gas-phase reaction CoF2 + H2 → CoHF + HF by transition-state theory on r2SCAN-D4//PBE0-D3(BJ) (remark: not checked against measurements; the saddle lies below the separated products; the program warned about an electronic state; oxidative addition wasn't searched) => log10 of the rate per molecule in s⁻¹ under 100 Pa of the co-reactant (200 °C) -4.4, log10 of the rate per molecule in s⁻¹ under 100 Pa of the co-reactant (300 °C) -2.7, log10 of the rate per molecule in s⁻¹ under 100 Pa of the co-reactant (400 °C) -1.6
SiCl₄ adsorbed on clean tetragonal W₂N(001) (β-Mo₂N type), coverage 0.68 per nm², reacted: split into Si (on W) and 4 × Cl (on W), 4 Si-Cl bonds opened by rev-vdW-DF2 (remark: the same calculation in r2SCAN+rVV10 missed its lab check; the surface is metastable, as it has a lower form; other products may be lower) => reactive adsorption energy from the gas (negative if exothermic) -5.84 eV